Calculated properties

DFT (PBEsol) predicts that InBN$_2$ (No. 156) has a heat of formation of 0.0 eV atom⁻¹. PBE+D3(BJ) predicts that BiTaC2 (P63mc) has a heat of formation of 0.7 eV atom⁻¹.